## Pt2Ge2TeSe (P2_1)
HSE06 results
lattice constant a: 6.150 Å
lattice constant b: 6.154 Å
lattice constant c: 6.153 Å
density: 10.58 g/cm³
mean distance to the nearest neighbour: 2.512 Å
β of the conventional cell: 90.88 °

## LiRuO3 (R-3)
SevenNet-l3i5 (machine-learned potential) results
lowest optical phonon at the zone centre (negative if imaginary): 98.24 cm⁻¹